First-principles data

We ran AFQMC on MgSiF6 (magnesium hexafluorosilicate) (R-3) and found that its cohesion energy is 5.058 eV/atom. When WMoN (P4/nmm) is calculated with r2SCAN, the cell volume per atom is 11.9 Å³ per atom. When GaAl3AsSb3 (P3m1) is calculated with LDA (remark: without LO-TO splitting), the top zone-centre optical mode is 358 1/cm. We ran PBEsol on MgHg4Se4Te (I-4m2) (+3.6% biaxial strain in (001), no Poisson relaxation) and found that its frequency of the lowest Γ-point optical mode (negative values denote imaginary frequencies) is 21.32 1/cm. We ran PBEsol on LiBaInSb2 (I-4m2) and found that its elastic stiffness constant C44 is 12.30 GPa, its Poisson's ratio (Hill) is 0.303, its longitudinal acoustic velocity (polycrystalline average) is 3.238 km s⁻¹, its S-wave velocity of the polycrystalline material is 1.721 km s⁻¹ and its elastic-constant Debye temperature TD is 186.3 K. We ran PBEsol on SrPdF6 (Fm-3m) and found that its G_Hill is 18.45 GPa, its Hill-averaged Young's modulus is 49.53 GPa, its elastic stiffness constant C11 is 134.6 GPa, its elastic stiffness constant C12 is 11.08 GPa and its elastic stiffness constant C44 is 5.62 GPa. We ran HSE06 on WMoSiGe3 (Amm2) (remark: doubtful: it includes the strain energy of another functional's geometry) and found that its ΔEf is -0.14 eV/atom. When Nb2Te (P4/nmm) is calculated with rVV10, the ΔEf is -0.23 eV/atom. When Ti4CAs2N (P-3m1) is calculated with PBEsol (remark: without LO-TO splitting), the top zone-centre optical mode is 611 1/cm. We ran HSE06 on In2GeBi2 (C2/m) (remark: doubtful) and found that its D(E) averaged from about 0.2 eV below to about 0.2 eV above EF is 0.329 states/eV per atom. When Y2Rh3Ge (R-3m) is calculated with r²SCAN+SOC, the D(E) averaged from about 0.2 eV below to about 0.2 eV above EF is 0.523 states/eV per atom. When ZrZn (Pm-3m) is calculated with PBEsol, the ΔEf is -0.30 eV/atom. When Sr2Se3 (I41md) (at 4 GPa) is calculated with mBEEF, the cell volume per atom is 26.7 Å³ per atom. We ran optPBE-vdW on Fe3InSn2 (P6/mmm) (remark: not the ground state) and found that its D(E) averaged from about 0.2 eV below to about 0.2 eV above EF is 0.616 states/eV per atom, its spin polarisation in the vicinity of the Fermi level is -23.93 % and its maximum local spin moment is 1.988 Bohr magnetons. We ran r2SCAN on Sc3GaO (Pm-3m) and found that its dimensionless electron–phonon coupling λel-ph is 0.370 and its mean free path of electrons at 300 K is 4.627 nm. We ran LDA on KNa2Au3SbP (R3m) (remark: doubtful: the gap is so narrow that the bands may be crossed or inverted) and found that its calculated Eg is 0.14 eV.